DFT results

ωB97M-V//ωB97X-D3(BJ) run on gaseous IrCl(CO), name: carbonylchloroiridium finished: Ir 6s character of the excess-electron orbital in the relaxed anion = 48 %, Ir 5d character of the excess-electron orbital in the relaxed anion = 47 %, r_rms of the extra electron's orbital in the relaxed anion = 1.6 Å
ωB97M-V//ωB97X-D3(BJ) run on gaseous IrI, name: iridium monoiodide (remark: a ground state's spin is unsure) finished: Ir 6s character of the excess-electron orbital in the relaxed anion = 50 %, I 5p character of the excess-electron orbital in the relaxed anion = 26 %, Ir 5d character of the excess-electron orbital in the relaxed anion = 10 %, fraction of the relaxed anion's excess-electron orbital outside the occupied free-atom shells = 13 %, r_rms of the extra electron's orbital in the relaxed anion = 2.3 Å